## Ca2CuSi3 [#69]
DFT-r2SCAN results
per-atom electron population of the occupied Cu(3d) states: 9.8
barycentre of the filled part of the Cu 3d band referenced to the Fermi energy: -3.60 eV
per-atom electron population of the occupied Si(3p) states: 3.5
barycentre of the filled part of the Si 3p band referenced to the Fermi energy: -3.02 eV

## Co7(HPO4)4(PO4)2 [P-1]
r²SCAN+U results
per-atom electron population of the occupied O(2p) states: 5.1
centre of gravity of the occupied O 2p states with respect to the top of the valence band: -4.00 eV

## Hg3Te2Br2 [#199]
r²SCAN+rVV10 results
per-atom electron population of the occupied Hg(5d) states: 9.9
centre of gravity of the occupied Hg 5d states with respect to the top of the valence band: -5.93 eV
per-atom electron population of the occupied Te(5s) states: 1.9
centre of gravity of the occupied Te 5s states with respect to the top of the valence band: -10.60 eV
per-atom electron population of the occupied Te(5p) states: 4.5
centre of gravity of the occupied Te 5p states with respect to the top of the valence band: -1.85 eV

## Sc4RhCu2Zn [#166]
DFT-r2SCAN results
per-atom electron population of the occupied Zn(3d) states: 9.9
barycentre of the filled part of the Zn 3d band referenced to the Fermi energy: -7.25 eV

## SrNiGeSi2 [#107]
DFT-r2SCAN results
per-atom electron population of the occupied Ni(3d) states: 8.9
barycentre of the filled part of the Ni 3d band referenced to the Fermi energy: -2.49 eV
per-atom electron population of the occupied Ge(4s) states: 1.5
barycentre of the filled part of the Ge 4s band referenced to the Fermi energy: -8.65 eV
per-atom electron population of the occupied Ge(4p) states: 3.1
barycentre of the filled part of the Ge 4p band referenced to the Fermi energy: -3.43 eV

## Ni2PtCu3 [R-3m]
DFT-r2SCAN results
per-atom electron population of the occupied Ni(3d) states: 8.8
barycentre of the filled part of the Ni 3d band referenced to the Fermi energy: -1.85 eV
per-atom electron population of the occupied Pt(5d) states: 9.2
barycentre of the filled part of the Pt 5d band referenced to the Fermi energy: -3.61 eV
per-atom electron population of the occupied Cu(3d) states: 9.8
barycentre of the filled part of the Cu 3d band referenced to the Fermi energy: -2.72 eV

## BaIrSbO6 [P312]
DFT-r2SCAN results
per-atom electron population of the occupied Ba(5p) states: 5.9
centre of gravity of the occupied Ba 5p states with respect to the top of the valence band: -11.51 eV
per-atom electron population of the occupied Ir(5d) states: 6.3
centre of gravity of the occupied Ir 5d states with respect to the top of the valence band: -4.39 eV
per-atom electron population of the occupied Sb(5s) states: 0.7
centre of gravity of the occupied Sb 5s states with respect to the top of the valence band: -8.63 eV

## BaTi2P2O [#123]
DFT-r2SCAN results
per-atom electron population of the occupied O(2p) states: 4.9
barycentre of the filled part of the O 2p band referenced to the Fermi energy: -6.57 eV

## Pt5SiSb [#123]
DFT-r2SCAN results
per-atom electron population of the occupied Pt(5d) states: 9.1
barycentre of the filled part of the Pt 5d band referenced to the Fermi energy: -3.83 eV
per-atom electron population of the occupied Si(3p) states: 2.8
barycentre of the filled part of the Si 3p band referenced to the Fermi energy: -5.56 eV
per-atom electron population of the occupied Sb(5s) states: 1.7
barycentre of the filled part of the Sb 5s band referenced to the Fermi energy: -10.45 eV

## Bi2NiO6 [#136]
r²SCAN+U results
per-atom electron population of the occupied O(2p) states: 5.0
centre of gravity of the occupied O 2p states with respect to the top of the valence band: -2.38 eV

## Ba4SrHf5O15 [#166]
DFT-r2SCAN results
per-atom electron population of the occupied Ba(5p) states: 5.9
centre of gravity of the occupied Ba 5p states with respect to the top of the valence band: -10.56 eV
per-atom electron population of the occupied Hf(5d) states: 1.8
centre of gravity of the occupied Hf 5d states with respect to the top of the valence band: -2.79 eV
per-atom electron population of the occupied O(2p) states: 5.1
centre of gravity of the occupied O 2p states with respect to the top of the valence band: -1.75 eV

## Hf12In3Al [#123]
DFT-r2SCAN results
per-atom electron population of the occupied Hf(5d) states: 3.1
barycentre of the filled part of the Hf 5d band referenced to the Fermi energy: -1.65 eV
per-atom electron population of the occupied In(5s) states: 1.0
barycentre of the filled part of the In 5s band referenced to the Fermi energy: -6.60 eV
per-atom electron population of the occupied In(5p) states: 2.5
barycentre of the filled part of the In 5p band referenced to the Fermi energy: -2.78 eV

## Li3Ca2PaS6 [#12]
DFT-r2SCAN results
per-atom electron population of the occupied Pa(6d) states: 2.8
per-atom electron population of the occupied Pa(5f) states: 1.7
centre of gravity of the occupied Pa 5f states with respect to the top of the valence band: -0.76 eV
per-atom electron population of the occupied S(3p) states: 5.0
centre of gravity of the occupied S 3p states with respect to the top of the valence band: -1.28 eV

## La2Rh4PtB4 [#69]
DFT-r2SCAN results
per-atom electron population of the occupied La(5d) states: 2.0
barycentre of the filled part of the La 5d band referenced to the Fermi energy: -3.27 eV
per-atom electron population of the occupied La(4f) states: 0.2
barycentre of the filled part of the La 4f band referenced to the Fermi energy: -2.51 eV
per-atom electron population of the occupied Rh(4d) states: 8.1
barycentre of the filled part of the Rh 4d band referenced to the Fermi energy: -3.78 eV

## V2Mo4Al3C3 [#15]
DFT-r2SCAN results
per-atom electron population of the occupied C(2p) states: 3.1
barycentre of the filled part of the C 2p band referenced to the Fermi energy: -5.39 eV

## Na2YCuF8 [P-1]
DFT-r2SCAN results
per-atom electron population of the occupied Y(4d) states: 0.9
centre of gravity of the occupied Y 4d states with respect to the top of the valence band: -2.01 eV
per-atom electron population of the occupied Cu(3d) states: 8.8
centre of gravity of the occupied Cu 3d states with respect to the top of the valence band: -2.21 eV
per-atom electron population of the occupied F(2p) states: 5.6
centre of gravity of the occupied F 2p states with respect to the top of the valence band: -1.61 eV

## AcRhSbO [#129]
DFT-r2SCAN results
per-atom electron population of the occupied Sb(5s) states: 1.5
barycentre of the filled part of the Sb 5s band referenced to the Fermi energy: -10.29 eV
per-atom electron population of the occupied Sb(5p) states: 3.3
barycentre of the filled part of the Sb 5p band referenced to the Fermi energy: -3.70 eV
per-atom electron population of the occupied O(2p) states: 4.6
barycentre of the filled part of the O 2p band referenced to the Fermi energy: -4.17 eV

## Cs2YCuI6 [#12]
r²SCAN+rVV10 results
per-atom electron population of the occupied Cs(5p) states: 6.0
centre of gravity of the occupied Cs 5p states with respect to the top of the valence band: -8.20 eV
per-atom electron population of the occupied Y(4d) states: 1.8
per-atom electron population of the occupied Cu(3d) states: 9.9
centre of gravity of the occupied Cu 3d states with respect to the top of the valence band: -0.91 eV
per-atom electron population of the occupied I(5p) states: 5.5

## C6H4CuN4O2 [#19]
r²SCAN+rVV10 results
per-atom electron population of the occupied N(2p) states: 3.3
centre of gravity of the occupied N 2p states with respect to the top of the valence band: -4.95 eV
per-atom electron population of the occupied H(1s) states: 0.7
centre of gravity of the occupied H 1s states with respect to the top of the valence band: -6.32 eV

## Mo3CoPtN [#198]
DFT-r2SCAN results
per-atom electron population of the occupied Mo(4d) states: 5.0
barycentre of the filled part of the Mo 4d band referenced to the Fermi energy: -3.10 eV
per-atom electron population of the occupied Co(3d) states: 7.7
barycentre of the filled part of the Co 3d band referenced to the Fermi energy: -2.49 eV
per-atom electron population of the occupied Pt(5d) states: 8.8
barycentre of the filled part of the Pt 5d band referenced to the Fermi energy: -4.30 eV

## RbTlCeF6 [#102]
DFT-r2SCAN results
per-atom electron population of the occupied Rb(4p) states: 6.0
centre of gravity of the occupied Rb 4p states with respect to the top of the valence band: -7.63 eV
per-atom electron population of the occupied Tl(6s) states: 1.9
centre of gravity of the occupied Tl 6s states with respect to the top of the valence band: -1.38 eV
per-atom electron population of the occupied Tl(6p) states: 0.3
centre of gravity of the occupied Tl 6p states with respect to the top of the valence band: -2.55 eV

## K3NaAg2As2 [#6]
r²SCAN+rVV10 results
per-atom electron population of the occupied K(3p) states: 6.0
centre of gravity of the occupied K 3p states with respect to the top of the valence band: -14.40 eV
per-atom electron population of the occupied Ag(4d) states: 9.8
centre of gravity of the occupied Ag 4d states with respect to the top of the valence band: -4.08 eV
per-atom electron population of the occupied As(4s) states: 1.8
centre of gravity of the occupied As 4s states with respect to the top of the valence band: -9.66 eV

## Mg3Pd2PtIn3 [#189]
DFT-r2SCAN results
per-atom electron population of the occupied In(5p) states: 2.6
barycentre of the filled part of the In 5p band referenced to the Fermi energy: -3.13 eV

## Na3Tl3SnO8 [#166]
DFT-r2SCAN results
per-atom electron population of the occupied Sn(5p) states: 0.9
centre of gravity of the occupied Sn 5p states with respect to the top of the valence band: -2.99 eV
per-atom electron population of the occupied O(2p) states: 5.0
centre of gravity of the occupied O 2p states with respect to the top of the valence band: -1.69 eV

## PbTa3(PO4)6 [#146]
DFT-r2SCAN results
per-atom electron population of the occupied P(3p) states: 1.0
centre of gravity of the occupied P 3p states with respect to the top of the valence band: -6.91 eV
per-atom electron population of the occupied O(2p) states: 5.0
centre of gravity of the occupied O 2p states with respect to the top of the valence band: -4.67 eV

## LaZr4Zn5 [#123]
DFT-r2SCAN results
per-atom electron population of the occupied Zn(3d) states: 9.9
barycentre of the filled part of the Zn 3d band referenced to the Fermi energy: -7.24 eV

## RbTl2AsBr6 [#148]
r²SCAN+rVV10 results
per-atom electron population of the occupied Rb(4p) states: 6.0
centre of gravity of the occupied Rb 4p states with respect to the top of the valence band: -9.63 eV
per-atom electron population of the occupied Tl(6s) states: 2.0
centre of gravity of the occupied Tl 6s states with respect to the top of the valence band: -3.47 eV
per-atom electron population of the occupied Tl(6p) states: 0.8
per-atom electron population of the occupied As(4s) states: 2.0

## BaZn2(BO3)2 [#2]
DFT-r2SCAN results
per-atom electron population of the occupied O(2p) states: 5.2
centre of gravity of the occupied O 2p states with respect to the top of the valence band: -2.87 eV

## Cs2InI5 [#107]
r²SCAN+rVV10 results
per-atom electron population of the occupied Cs(5p) states: 6.0
centre of gravity of the occupied Cs 5p states with respect to the top of the valence band: -7.52 eV
per-atom electron population of the occupied In(5s) states: 1.1
centre of gravity of the occupied In 5s states with respect to the top of the valence band: -5.53 eV
per-atom electron population of the occupied In(5p) states: 1.7
per-atom electron population of the occupied I(5p) states: 5.4

## Cs2AgNbS4 [Fddd]
r²SCAN+rVV10 results
per-atom electron population of the occupied Cs(5p) states: 6.0
centre of gravity of the occupied Cs 5p states with respect to the top of the valence band: -7.69 eV
per-atom electron population of the occupied Ag(4d) states: 9.8
centre of gravity of the occupied Ag 4d states with respect to the top of the valence band: -3.39 eV
per-atom electron population of the occupied Nb(4d) states: 4.0
per-atom electron population of the occupied S(3p) states: 4.8

## Ca2TaWO6 [P21/m]
r²SCAN+U results
per-atom electron population of the occupied Ta(5d) states: 2.4
centre of gravity of the occupied Ta 5d states with respect to the top of the valence band: -6.21 eV
per-atom electron population of the occupied W(5d) states: 4.0
centre of gravity of the occupied W 5d states with respect to the top of the valence band: -3.08 eV
per-atom electron population of the occupied O(2p) states: 5.1
centre of gravity of the occupied O 2p states with respect to the top of the valence band: -4.75 eV

## La4Mg5Ge6 [#36]
DFT-r2SCAN results
per-atom electron population of the occupied La(5d) states: 2.1
barycentre of the filled part of the La 5d band referenced to the Fermi energy: -2.24 eV
per-atom electron population of the occupied La(4f) states: 0.2
barycentre of the filled part of the La 4f band referenced to the Fermi energy: -1.32 eV
per-atom electron population of the occupied Ge(4s) states: 1.5
barycentre of the filled part of the Ge 4s band referenced to the Fermi energy: -8.21 eV